Task: estimate the detailed balance with unit sticking on optB88-vdW//rev-vdW-DF2 result for RuCl₄/Ru(0001) (remark: the same calculation in rev-vdW-DF2 missed its lab check on binding energies).
Answer: log10 of the desorption rate constant in s⁻¹ at 200 °C -45.3, log10 of the desorption rate constant in s⁻¹ at 300 °C -34.3 and log10 of the desorption rate constant in s⁻¹ at 400 °C -26.5

Task: estimate the detailed balance with unit sticking on RPBE//rev-vdW-DF2 result for SiH3OC(CH3)(CHC(CH3)(O)) adsorbed on Si-terminated PtSi(011) (axes b < a < c) (remark: the same calculation in rev-vdW-DF2 missed its lab check on binding energies; a lower, chelated state may have been missed).
Answer: log10 of the desorption rate constant in s⁻¹ at 200 °C 8.1, log10 of the desorption rate constant in s⁻¹ at 300 °C 10.0 and log10 of the desorption rate constant in s⁻¹ at 400 °C 11.3

Task: estimate the detailed balance with unit sticking on r2SCAN+rVV10//rev-vdW-DF2 result for Al(C2H5)2Cp adsorbed on Al-terminated γ-TiAl(110) (remark: the same calculation in rev-vdW-DF2 missed its lab check on binding energies; some starts fell apart, so it may be short-lived; the slab's lower magnetic state isn't used).
Answer: log10 of the desorption rate constant in s⁻¹ at 200 °C 5.8, log10 of the desorption rate constant in s⁻¹ at 300 °C 8.1 and log10 of the desorption rate constant in s⁻¹ at 400 °C 9.7

Q: What does detailed balance with unit sticking on optB88-vdW//rev-vdW-DF2 give for HCN adsorbed on Ni/Si-terminated NiSi(111) (remark: the same calculation in rev-vdW-DF2 missed its lab check on binding energies)?
A: The log10 of the desorption rate constant in s⁻¹ at 200 °C is -3.9, the log10 of the desorption rate constant in s⁻¹ at 300 °C is -0.1 and the log10 of the desorption rate constant in s⁻¹ at 400 °C is 2.5.

Q: What does detailed balance with unit sticking on optB88-vdW//rev-vdW-DF2 give for surface-bound CH₃I on IrSi (011) in the b < a < c axis setting, Si-terminated (remark: the same calculation in rev-vdW-DF2 missed its lab check on binding energies)?
A: The log10 of the desorption rate constant in s⁻¹ at 200 °C is 8.7, the log10 of the desorption rate constant in s⁻¹ at 300 °C is 9.8 and the log10 of the desorption rate constant in s⁻¹ at 400 °C is 10.5.

Q: What does detailed balance with unit sticking on rev-vdW-DF2 give for cyclic CH₂CH₂CH₂CHCH adsorbed on the Cu(111) surface (remark: this method missed its lab check on binding energies)?
A: The log10 of the desorption rate constant in s⁻¹ at 200 °C is 10.7, the log10 of the desorption rate constant in s⁻¹ at 300 °C is 11.7 and the log10 of the desorption rate constant in s⁻¹ at 400 °C is 12.3.

Task: estimate the detailed balance with unit sticking on r2SCAN+rVV10//rev-vdW-DF2 result for SiO* on Si-terminated C54-TiSi₂(111) (remark: the same calculation in rev-vdW-DF2 missed its lab check on binding energies).
Answer: log10 of the desorption rate constant in s⁻¹ at 200 °C -9.9, log10 of the desorption rate constant in s⁻¹ at 300 °C -5.3 and log10 of the desorption rate constant in s⁻¹ at 400 °C -2.0

Task: estimate the detailed balance with unit sticking on RPBE//rev-vdW-DF2 result for MoOI2 adsorbed on Mo(110) (remark: the same calculation in rev-vdW-DF2 missed its lab check on binding energies; some starts fell apart, so it may be short-lived).
Answer: log10 of the desorption rate constant in s⁻¹ at 200 °C -24.6, log10 of the desorption rate constant in s⁻¹ at 300 °C -17.0 and log10 of the desorption rate constant in s⁻¹ at 400 °C -11.7